Simulation summary

- monoclinic SrSc₂Te₄ in P2₁/m, S atom occupying a Te lattice site (S_Te) (next to 3 Sc), 1 out of 16: PBE0-1/3 calculated largest spacing between adjacent energy levels near the Fermi level 1.932 eV, calculated energy gap between occupied and unoccupied states 1.932 eV
- tetragonal MgSO₄ in I-4: HSE06 hybrid DFT calculated largest spacing between adjacent energy levels near the Fermi level 7.531 eV, calculated energy gap between occupied and unoccupied states 7.531 eV
- Bi6MoO12 in R-3, S substituting for O (next to 2 Bi), 8.33% S: HSEsol calculated largest spacing between adjacent energy levels near the Fermi level 2.663 eV, calculated energy gap between occupied and unoccupied states 2.663 eV
- monoclinic Cd₄HgS₄Se in Cm, neutral S monovacancy (V_S) (site 1 of 4), supercell size: 30 atoms: HSE06 hybrid DFT calculated largest spacing between adjacent energy levels near the Fermi level 1.392 eV, calculated energy gap between occupied and unoccupied states 1.392 eV
- monoclinic Ga₄Al₄N₇P in Cm, neutral N monovacancy (V_N) (site 7 of 7), supercell size: 32 atoms: r2SCAN0 calculated largest spacing between adjacent energy levels near the Fermi level 1.127 eV, calculated energy gap between occupied and unoccupied states 1.127 eV, net spin magnetic moment per cell 1 Bohr magnetons, maximum local spin moment 0.073 Bohr magnetons
- triclinic K₃H₂GeNO₃ in P-1, neutral H monovacancy (V_H) (site 2 of 2), supercell size: 40 atoms: HSE06 hybrid DFT calculated largest spacing between adjacent energy levels near the Fermi level 2.739 eV, calculated energy gap between occupied and unoccupied states 2.739 eV, net spin magnetic moment per cell 1 Bohr magnetons, maximum local spin moment 0.292 Bohr magnetons
- CsVP2S7 in C2: r2SCAN50 calculated largest spacing between adjacent energy levels near the Fermi level 5.715 eV, calculated energy gap between occupied and unoccupied states 5.715 eV, maximum local spin moment 1.932 Bohr magnetons
- orthorhombic MgHOF in Pnma: DFT (PBEsol) calculated largest spacing between adjacent energy levels near the Fermi level 4.785 eV, calculated energy gap between occupied and unoccupied states 4.785 eV